Simulation summary

Compound, Case, Method, Remark, Result
gas-phase dissociative electron attachment e⁻ + toluene → C7H7⁻ (SMILES Cc1[c]cccc1) + H, -, CCSD(T)//ωB97X-D3(BJ), not checked against measurements, 0 K thermochemical limit for the reaction 3.65 eV
the gas-phase dissociation Ti(allyl)Cl3 → Ti(allyl)Cl2 + Cl, -, B2GP-PLYP-D3(BJ)//ωB97X-D3(BJ), not checked against measurements, D_0 3.71 eV
Hf(NMe2)4 adsorbed on bare AlN(10-10), "molecular adsorbate, areal density 0.59 nm⁻²", r2SCAN+rVV10, "partly dissociated, with a bond stretched by over 18%", distortion energy of the surface on adsorption 1.87 eV; molecular deformation energy on adsorption 5.13 eV; interaction energy of the deformed adsorbate and surface -12.75 eV; non-local dispersion part of the adsorption energy -1.12 eV
monoclinic HfO2, "O-site vacancy (V_O), oxygen site having 3 hafnium neighbours, mean distance 2.08 Å, excess of spin-up over spin-down worth 0 μB at charge +2 and 1 μB at charge +1", HISS, such values missed their lab check, "vertical emission energy for recombination of a conduction band electron with the defect in charge state +2 0.98 eV; vertical defect-to-conduction-band transition energy, initial charge +1 3.68 eV"
zinc blende GaN with O on 6.25% of the anion sites and compensating vacancies on 2.08% of the cation sites, Ga47N45O3 cell at its equilibrium lattice parameters, DFT (PBEsol), not checked against measurements, energy above the wurtzite phase 13.9 meV per formula unit
single gas-phase pair of neutral K and Tl atoms, lowest electronic state identified, scalar-relativistic r2SCAN, -, E(HOMO) at a distance of 0.7 Å -3.62 eV; E(HOMO) at a distance of 0.8 Å -3.55 eV; E(HOMO) at a distance of 0.9 Å -3.64 eV; E(HOMO) at a distance of 1 Å -3.73 eV; E(HOMO) at a distance of 1.1 Å -3.75 eV; E(HOMO) at a distance of 1.2 Å -3.68 eV
gas-phase dissociative electron attachment e⁻ + WCl5(SMe2) → WCl4(SMe2)⁻ + Cl, -, ωB97M-V//ωB97X-D3(BJ), not checked against measurements; far from the other functionals, 0 K thermochemical limit for the reaction 0.33 eV
cleavage of the WF–F bond in gas-phase WF2, -, r2SCAN-D4//ωB97X-D3(BJ), not checked against measurements; a ground state's spin is unsure, D_0 6.02 eV
aqueous cleavage of the Si-O bond of Si(OSiH3)2(SiH3)-OSiH3 (a cluster model of silicon's native oxide) by acid hydrolysis with H3O⁺, "extra explicit waters: 3, etchant: 1 M, mechanism: associative", r2SCAN-D4/SMD//B3LYP-D4, "this method missed its lab check; probably too high, as the hydronium must stay beside the bond", Gibbs energy change ΔG for forming the prereaction complex from the separated reactants at 25 °C 41.8 kJ/mol; free energy of the adduct intermediate relative to the isolated reactants at 25 °C 96.5 kJ/mol; ΔG(separated reactants → TS2) for Si–O bond cleavage with transfer of hydrogen at 25 °C 96.9 kJ/mol; Gibbs free energy of the product complex relative to the separated reactants at 25 °C 52.2 kJ/mol
surface reaction H2(ads) + F(ads) → HF(ads) + H(ads) on Mo(110) bearing 7.1 preadsorbed F per nm², A = 1.12 nm², r2SCAN+rVV10//rev-vdW-DF2, "the same calculation in rev-vdW-DF2 missed its lab check on clean surfaces' barriers; the layer rearranges into a higher form than its reference, and a lower one may exist; the clean surface's value is doubtful", "ETS(covered) − ETS(clean), both relative to the gas phase 0.53 eV"
amorphous indium gallium zinc oxide with an atomic ratio of In:Ga:Zn = 3:1:1, "In atom (bonded to 6 O; 3.61 Å from the defect) at interstitial H (charge -1; as H on metal; nearest metals In at 1.8 Å, Ga at 1.8 Å, In at 3.1 Å, Ga at 3.1 Å and In at 3.4 Å)", r2SCAN meta-GGA, "such values missed their lab check, which had only other elements; a learned potential made the glass; usually not the lowest form at this charge", ¹¹⁵In quadrupolar coupling constant C_Q -145 MHz; EFG asymmetry parameter η 0.34
amorphous indium gallium zinc oxide with an atomic ratio of In:Ga:Zn = 5:1:6, "O atom (bonded to 2 In, 1 Ga and 1 Zn; 3.12 Å from the defect) at interstitial H (charge -1; as a hydroxyl; nearest metals Zn at 2.4 Å, Zn at 2.5 Å, In at 2.5 Å, Zn at 2.5 Å and In at 2.9 Å)", r2SCAN meta-GGA, "not checked against measurements; a learned potential made the glass; metals trap two of the electrons, and in HSE06 such forms are almost never as stable as charge +1; includes a lasting rearrangement of the glass; without the cell's charged background, about 0.2 eV higher per unit of positive charge; with the core hole its sign may differ", "O 1s binding energy shift in the initial-state approximation, relative to the O mean in the pristine film 0.06 eV; ΔEB(O 1s, initial state) with respect to the same site in the defect-free cell -0.14 eV"